First-principles data

[r2SCAN with HSE06 band edges] cubic Y2O3 in Ia-3, interstitial Ti, in the growth that favours it most, with chemical potentials relative to the elements of 0 eV for Ti (remark: a lower state may be missing; an unsure finite-size correction; not checked against measurements): formation energy E_f of the defect with charge +4 for a Fermi level at the top of the valence band = -10.70 eV, formation energy E_f of the defect with charge +3 for a Fermi level at the top of the valence band = -8.13 eV, formation energy ΔEf with the Fermi level at the center of the bandgap = 0.35 eV
[r2SCAN with HSE06 band edges] cubic aluminum arsenide, H at an interstitial site (Hᵢ), at the chemical-potential limit giving the lowest formation energy, Δμ(H) = -0.71 eV (elemental reference) (remark: not checked against measurements): formation energy E_f of the defect with charge +1 for a Fermi level at the top of the valence band = 1.13 eV, formation energy E_f of the defect with charge -1 for a Fermi level at the top of the valence band = 3.19 eV, formation energy ΔEf with the Fermi level at the center of the bandgap = 2.15 eV
[HSE06] α-Si3N4 in P31c, interstitial Ta, with the pure elements as reservoirs (remark: a lower state may be missing; a hybrid suits this metal reservoir poorly; not checked against measurements): formation energy E_f of the defect with charge -2 for a Fermi level at the top of the valence band = 16.85 eV, formation energy E_f of the defect with charge -3 for a Fermi level at the top of the valence band = 22.45 eV
[r2SCAN with HSE06 band edges] rhombohedral yttrium oxyfluoride in R3̄m, Na at an interstitial site (Naᵢ), at the chemical-potential limit giving the lowest formation energy, Δμ(Na) = 0 eV (elemental reference) (remark: a lower state may be missing; not checked against measurements): formation energy E_f of the defect with charge +1 for a Fermi level at the top of the valence band = -3.13 eV, formation energy ΔEf with the Fermi level at the center of the bandgap = 0.19 eV
[HSE06] HZO in Cmmm, Fe substitutional on Hf (Fe(Hf)), using elemental reference phases for the atomic chemical potentials (remark: a hybrid suits this metal reservoir poorly; not checked against measurements): formation energy E_f of the defect with charge -2 for a Fermi level at the top of the valence band = 12.00 eV
[r2SCAN+rVV10 with HSE06 band edges] wurtzite CdS in P63mc, Sb on Cd's site, in the growth that favours it most, with chemical potentials relative to the elements of 0 eV for Sb and -1.04 eV for Cd (remark: not checked against measurements): formation energy E_f of the defect with charge +2 for a Fermi level at the top of the valence band = -0.63 eV, formation energy E_f of the defect with charge +1 for a Fermi level at the top of the valence band = -0.23 eV, formation energy ΔEf with the Fermi level at the center of the bandgap = 0.88 eV
[r2SCAN with HSE06 band edges] 3C-silicon carbide in F4̄3m, Zn substitutional on C (Zn(C)), optimal growth conditions for doping, Zn at 0 eV and C at -0.59 eV on a chemical-potential scale where the pure elements are 0 (remark: not converged with the cell's size; not checked against measurements): formation energy E_f of the defect with charge +2 for a Fermi level at the top of the valence band = 3.86 eV, formation energy E_f of the defect with charge +1 for a Fermi level at the top of the valence band = 4.88 eV, formation energy E_f of the defect with charge 0 for a Fermi level at the top of the valence band = 6.76 eV, formation energy E_f of the defect with charge -1 for a Fermi level at the top of the valence band = 9.07 eV, formation energy E_f of the defect with charge -2 for a Fermi level at the top of the valence band = 12.01 eV, formation energy ΔEf with the Fermi level at the center of the bandgap = 5.99 eV
[r2SCAN+rVV10 with HSE06 band edges] B3 aluminum antimonide, W substitutional on Al (W(Al)), optimal growth conditions for doping, W at 0 eV and Al at -0.48 eV on a chemical-potential scale where the pure elements are 0 (remark: not checked against measurements): formation energy E_f of the defect with charge +1 for a Fermi level at the top of the valence band = 2.94 eV, formation energy E_f of the defect with charge 0 for a Fermi level at the top of the valence band = 3.89 eV, formation energy E_f of the defect with charge -1 for a Fermi level at the top of the valence band = 5.27 eV, formation energy E_f of the defect with charge -2 for a Fermi level at the top of the valence band = 7.33 eV, formation energy E_f of the defect with charge -3 for a Fermi level at the top of the valence band = 9.78 eV, formation energy ΔEf with the Fermi level at the center of the bandgap = 3.81 eV
[r2SCAN+rVV10 with HSE06 band edges] zinc-blende InAs in F-43m, interstitial Ag, in the growth that favours it most, with chemical potentials relative to the elements of 0 eV for Ag (remark: a lower state may be missing; not checked against measurements): formation energy E_f of the defect with charge +1 for a Fermi level at the top of the valence band = 0.64 eV, formation energy ΔEf with the Fermi level at the center of the bandgap = 0.85 eV
[r2SCAN with HSE06 band edges] PZT 50/50 in R3m, F at an interstitial site (Fᵢ), at the chemical-potential limit giving the lowest formation energy, Δμ(F) = -3.17 eV (elemental reference) (remark: a lower state may be missing; the guest may have taken a host atom's site; not checked against measurements): formation energy E_f of the defect with charge +1 for a Fermi level at the top of the valence band = 0.95 eV
[r2SCAN with HSE06 band edges + a polaron self-interaction correction] ScAl7N8 in Cm, Ba on Sc's site, an ordered alloy, in the growth that favours it most, with chemical potentials relative to the elements of -0.48 eV for Ba and -3.33 eV for Sc (remark: the host itself is unstable; the chemical potentials are unsure; not converged with the cell's size; not checked against measurements): formation energy E_f of the defect with charge 0 for a Fermi level at the top of the valence band = 4.89 eV
[r2SCAN with HSE06 band edges + a polaron self-interaction correction] wurtzite gallium nitride in P6₃mc, Ca substitutional on Ga (Ca(Ga)), optimal growth conditions for doping, Ca at -1.25 eV and Ga at -0.27 eV on a chemical-potential scale where the pure elements are 0 (remark: not converged with the cell's size; not checked against measurements): formation energy E_f of the defect with charge 0 for a Fermi level at the top of the valence band = 3.10 eV